{"compound": "Al5Cu3", "space_group": "Pm, no. 6", "method": "DFT (PBE)", "density of states within about 0.2 eV of the Fermi level [states/eV per atom]": 0.300}
{"compound": "ordered Zn0.25Cd0.75Se", "space_group": "I-42m, no. 121", "system": "-1.6% uniaxial strain along [110]", "method": "r²SCAN+rVV10+SOC", "calculated band gap [eV]": 0.95}
{"compound": "SnGe", "space_group": "P2/c", "method": "DFT-LDA", "volume [Å³/atom]": 22.0}
{"compound": "O9Pb3SnTi2", "space_group": "P4mm, no. 99", "system": "-1% biaxial strain in the (001) plane", "method": "HSE03", "calculated smallest direct gap [eV]": 3.445}
{"compound": "Mo2Se3Te", "space_group": "P3m1", "system": "-1.5% uniaxial strain along [0001]", "method": "DFT-LDA", "volume [Å³/atom]": 20.4}
{"compound": "Ba2CrMnO6", "space_group": "P4/mmm, no. 123", "method": "DFT (PBEsol)", "remark": "not the ground state", "density of states within about 0.2 eV of the Fermi level [states/eV per atom]": 0.421, "spin polarisation near the Fermi level [%]": 91.56, "shear modulus (Hill average) [GPa]": 105.6, "Young's modulus (Hill average) [GPa]": 263.6, "elastic constant C11 [GPa]": 277.4, "elastic constant C12 [GPa]": 124.2}
{"compound": "CuPt-ordered InGaP2", "space_group": "R3m", "method": "DFT (PBEsol)", "lowest optical phonon at the zone centre (negative if imaginary) [cm⁻¹]": 62.79}
{"compound": "alpha-FeO4S", "system": "+2.4% uniaxial strain along [100]", "method": "LDA+U", "net moment [μB/atom]": 0.67}